First-principles data

SrCaAu4As4 [C2/m] was studied in PBEsol, where its average of the 4 shortest interatomic distances from the Au site equals 2.694 Å. Au2Ga2SSe3 [P3m1] was studied in PBE+D3(BJ) (remark: doubtful), where its average of the 4 shortest interatomic distances from the Au site equals 2.628 Å.